Simulation summary

Hf2GeSiO8 [I-4m2, No. 119], on the lattice of Hf2SnSiO8 by PBE0@PBE -> calculated smallest direct gap 6.919 eV
Ge7Sn [R3] by GFN1-xTB (tight binding) -> volume 22.7 Å³ per atom
Zn3Hg3Se2Te4 [P3m1, No. 156] by GGA-PBEsol -> lowest optical phonon at the zone centre (negative if imaginary) 16.53 cm⁻¹
AlBNP [P-6m2, No. 187], at 4 GPa by PBE+D3(BJ) -> volume 13.3 Å³ per atom
RbPbI2Br [P4/mmm, No. 123], at 2 GPa by SCAN -> hole mass (harmonic mean over directions) 0.102 m_e
α-anhydrous magnesium chloride [R-3m, No. 166], at 1 GPa by MACE-MPA-0+D3(BJ) (machine-learned potential) -> lowest optical phonon at the zone centre (negative if imaginary) 159.5 cm⁻¹
CuPt-type InAlP2 by GGA-PBE -> lowest optical phonon at the zone centre (negative if imaginary) 78.58 cm⁻¹, mean electronic relative permittivity 9.402
Mg3MnO4 [Pm-3m, No. 221] by rigid-ion Morse (force field) -> volume 9.9 Å³ per atom
Ni2AuIn3 [Cmmm, No. 65], -1% uniaxial strain along [010] by GGA-PBE -> volume 19.3 Å³ per atom
InGaP2 [P3m1], -1.5% biaxial strain in the (0001) plane by GGA-PBEsol -> calculated smallest direct gap 0.802 eV [experimental value: unstrained Ga0.5In0.5P (alloy, F-43m): band gap = 1.9 eV (298 K, direct, random alloy (disordered Ga/In))]
K2TaVO6 [P4/mmm, No. 123], on the lattice of K2TaNbO6 by r²SCAN (remark: without LO-TO splitting) -> highest zone-center phonon frequency 668 cm⁻¹
Ta4CrC5 [R-3m, No. 166], -0.5% biaxial strain in the (10-10) plane by GGA-PBEsol -> lattice constant a 3.129 Å, lattice constant c 37.04 Å, density 13.32 g/cm³, mean distance to the nearest neighbour 2.168 Å, shortest distance from C to its first shell of neighbours 2.095 Å, longest distance from C to its first shell of neighbours 2.233 Å
Cd2HgSTe2 [P3m1] by GGA-PBE -> elastic constant C44 11.28 GPa, Poisson's ratio (Hill average) 0.346, longitudinal speed of sound in a polycrystal 3.063 km/s, transverse speed of sound in a polycrystal 1.486 km/s, elastic Debye temperature 154.3 K
Tl2PdCl4 [P4/mmm, No. 123] by r²SCAN -> lowest optical phonon at the zone centre (negative if imaginary) 33.73 cm⁻¹
W3MoTe8 [Pmm2, No. 25] by MACE-MPA-0+D3(BJ) (machine-learned potential) -> lowest optical phonon at the zone centre (negative if imaginary) 19.33 cm⁻¹
HfGeTi2O8 [P2] by CHGNet 0.3.0+D3(BJ) (machine-learned potential) -> volume 11.9 Å³ per atom